Computed values

According to LDA, the (110) surface of UAu2Al2 (space group Cmme) (4.3 Å film) (remark: not the ground state) has a magnetic moment per atom of 0.56 μB/atom.
At the PBEsol+SOC level, Ni3Fe2Cu3 (space group Cmmm) shows a magnetic moment per atom of 0.96 μB/atom.